First-principles data

| Formula | Method | Result |
|---|---|---|
| vapor-phase SiF2 insertion into a bond of IrH(CO)4 producing Ir(SiHF2)(CO)4 | ωB97X-D3(BJ) | Ir Hirshfeld charge (product) -0.03 e; Si Hirshfeld charge (product) 0.35 e |
| gas-phase oxidative addition of CH3CH2I to Ir(CH2CHCH2)(CO)3 to form Ir(CH2CHCH2)(C2H5)I(CO)3 | ωB97X-D3(BJ) | Ir Hirshfeld charge (product) 0.15 e |